r2SCAN meta-GGA gives a Zn atom (with a share of the trapped electrons; neighbours O at 1.83 and 1.87 Å; nearest metal In at 2.59 Å; 2.25 Å from the defect) at an O vacancy (charge 0; the missing O was bonded to 2 In and 1 Zn; nearest metals In at 1.8 Å, Zn at 2.2 Å, In at 2.5 Å, Ga at 3.3 Å and In at 3.6 Å) in a-InGaZnO₄ at a low density of 4.75 g/cm³ (remark: a learned potential made the glass; includes a lasting rearrangement of the glass) a gain ΔN_s in sphere-integrated s-state occupation, referenced to the same atom in the defect-free system of 0.07.